First-principles data

At the HSE06 on r2SCAN geometries level, slip by 1/2[1-10] on the (111) plane in ZnTe (zinc telluride) [F-43m] (shuffle-type slip, 10×10²⁰ e⁻/cm³ of free carriers) (remark: not checked against measurements) shows an unstable stacking fault energy γ_usf with relaxation only normal to the slip plane of 494 mJ/m².
At the DD-r2SCAN level, the In_Si-F_i complex in c-silicon (lowest-energy structure taken separately for each charge) shows a defect relaxation volume for q = 0 of 23.2 Å3, a minimum dE_f/dε over defect orientations for biaxial tensile strain in the (001) plane, charge state 0 of -186 meV/%, a maximum dE_f/dε over defect orientations for biaxial tensile strain in the (001) plane, charge state 0 of -173 meV/%, a lowest slope of formation energy vs. tensile strain among defect orientations, uniaxial stress along [110], charge 0 of -122 meV/% and a dE_f/dε for uniaxial stress ∥ [110] (ε > 0 in tension, q = 0, max. over orientations) of -52 meV/%.
According to HSE06 on r2SCAN+rVV10 geometries, tetragonal (P42/nmc) HfO2 with Sn on 25% of the cation sites (stress-free, one quasi-random Hf24Sn8O64 cell) (remark: not checked against measurements; the tetragonal cell is distorted, and is tetragonal only on average) has a highest occupied level relative to that of the polar Pca2_1 phase, aligned at the anions of -0.04 eV and a conduction band minimum relative to that of the polar Pca21 phase (aligned at the anions) of 0.26 eV.
According to transition-state theory on r2SCAN+rVV10, the reaction [CH3O3S]* + Hf(NMe2)4 → NMe2* + [CH3O3S]Hf(NMe2)3* (Hf(NMe2)4 = tetrakis(dimethylamido)hafnium) at a full inhibitor layer of methanesulfonic acid (bound by MeSO3H + OH* → CH3SO3* + H2O; 4.2 per nm²) on OH-terminated amorphous HfO2 (6.7 OH nm⁻²) (A = 1.19 nm², P = 10 Pa) (remark: not checked against measurements; from a constrained structure, not a true saddle; one patch of a glass that a learned potential made; the constraint may raise the top; with estimated vibrations) has a log10(ν / s⁻¹) of the reaction out of the adsorbed state at 250 °C of 13.1 and a log10 of the rate constant from the adsorbed state in s⁻¹ at 250 °C of -5.8.